diamond cubic Si (Fd-3m, No. 227), defect pair of a single vacancy and O in an interstitial position, charge +1, spin 1/2, about C2v symmetry, nucleus: Si with 4 Si at 2.36 to 2.37 Å, 5.76 Å from the atom with the most spin, mean of 2 alike by DD-PBE0 on HSE06 geometries (remark: the isotropic part lacks core polarization) -> ²⁹Si Fermi contact term -9.12 MHz, axial spin-dipolar term b of the ²⁹Si A-tensor (A∥ = a_iso + 2b) 0.36 MHz